Calculations on Au3 Ca1 [P63/mmc] with r2SCAN meta-GGA yield an Im ε_inter at ħω = 3 eV of 5.8 and an Im ε_inter at ħω = 5 eV of 4.7.

Calculations on LaOsGeSi [P21/m] with r2SCAN meta-GGA yield a n(Ge 4s) per atom summed over filled states of 1.4, a Ge 4s-band center vs. E_F (occupied states) of -8.74 eV, a n(Ge 4p) per atom summed over filled states of 2.8, a Ge 4p-band center vs. E_F (occupied states) of -2.87 eV, a n(Si 3p) per atom summed over filled states of 2.6 and a Si 3p-band center vs. E_F (occupied states) of -4.14 eV.

Calculations on Ni9 Ti2 Y1 [P4/mmm] with r2SCAN meta-GGA yield an avg. Bader charge (Y) of 1.48 e, an avg. Bader charge (Ti) of 1.45 e and an avg. Bader charge (Ni) of -0.49 e.

With r2SCAN meta-GGA, we obtain for Cu3 Ga4 Ru1 Y2 [P-4m2] a bare intraband plasma frequency ħω_p of 4.08 eV, a smallest eigenvalue of the unscreened plasma frequency tensor of 2.36 eV, an energy of the lowest plasmon mode of 14.45 eV, a Q_LSP (−ε′/ε″) at 633 nm of 0.49, a solar absorptivity of the opaque material of 37 % and a luminous transmittance of a 10 nm thick film of 31 %.

With r2SCAN meta-GGA, we obtain for Ag1 N1 Rh1 Sr2 [P4/mmm] an absorption cross section per unit volume of a small sphere in water from 400 to 700 nm of 27 μm²/μm³ and an absorption cross section per unit volume of a small sphere in water from 700 to 1350 nm of 4.9 μm²/μm³.

Calculations on Ge2 Ni1 Zr2 [C2/m] with r2SCAN meta-GGA yield a n(Ge 4p) per atom summed over filled states of 3.1 and a Ge 4p-band center vs. E_F (occupied states) of -3.55 eV.

With r2SCAN meta-GGA, we obtain for Cu3 Sc5 [P4/mmm] a net magnetization of 0.00 μB/atom.

Calculations on La2 O10 Ti3 V1 [C222] with HSE06 hybrid DFT yield a max abs(m) in V atomic spheres of 1.96 Bohr magnetons and a max abs(m) in Ti atomic spheres of 0.16 Bohr magnetons.

With r2SCAN meta-GGA, we obtain for Hg3 La1 [P63/mmc] a bare intraband plasma frequency ħω_p of 4.16 eV, an energy of the lowest plasmon mode of 10.59 eV, a Q_LSP (−ε′/ε″) at 633 nm of 0.62, a solar absorptivity of the opaque material of 35 %, a luminous transmittance of a 10 nm thick film of 39 % and a spectral width of the hyperbolic regime of 0.00 eV.

With r2SCAN meta-GGA, we obtain for ZrV2Ga2 [I4/mmm] a zirconium 4d density of states at the Fermi energy per eV per zirconium atom of 0.60, a vanadium 3d density of states at the Fermi energy per eV per vanadium atom of 0.69, a gallium 4s density of states at the Fermi energy per eV per gallium atom of 0.006 and a gallium 4p density of states at the Fermi energy per eV per gallium atom of 0.14.

With r2SCAN+rVV10, we obtain for BiScS2 [P2/c] a size of the Sc NMR quadrupolar coupling C_Q of 2.84 MHz, a highest-frequency Sc NQR line of 0.608 MHz, an EFG tensor eigenvalue V_zz for S of 5.87 ×10²¹ V/m², an EFG asymmetry (S) of 0.01, a size of the S NMR quadrupolar coupling C_Q of 9.86 MHz and a highest-frequency S NQR line of 4.93 MHz.

With r2SCAN meta-GGA, we obtain for Ba8 Pd1 Zn2 [C2/m] a n(Ba 5p) per atom summed over filled states of 6.0, a Ba 5p-band center vs. E_F (occupied states) of -14.46 eV, a n(Pd 4d) per atom summed over filled states of 9.7, a Pd 4d-band center vs. E_F (occupied states) of -2.54 eV, a n(Zn 3d) per atom summed over filled states of 10 and a Zn 3d-band center vs. E_F (occupied states) of -7.07 eV.

With r2SCAN meta-GGA, we obtain for Cr1 Fe3 Ni12 [P4/mmm] a Drude plasma energy ħΩ_p of 3.95 eV, a root mean square (RMS) electron velocity on the Fermi surface of 3.04 ×10⁵ m/s, a ρ_0λ product of 12.2 ×10⁻¹⁶ Ω m², a minimum plasma energy ħω_p of 3.51 eV, a maximum plasma energy ħω_p of 4.15 eV and a resistivity–mean free path product along the best axis of 11.0 ×10⁻¹⁶ Ω m².

Calculations on C13H9Cl2N5OS2 [P-1] with r2SCAN+rVV10 yield an EFG tensor eigenvalue V_zz for O of -17.7 ×10²¹ V/m², an EFG asymmetry (O) of 0.32, a size of the O NMR quadrupolar coupling C_Q of 11.0 MHz and a highest-frequency O NQR line of 3.23 MHz.

With r2SCAN+rVV10, we obtain for Br5 F1 Rb2 Tc1 [I4mm] an electron effective mass in the ab plane of 9.2 m_e.

Calculations on Sr3GaRhO6 [R-3c] with r2SCAN meta-GGA yield an electron effective mass in the ab plane of 0.62 m_e and an electron effective mass along c of 0.44 m_e.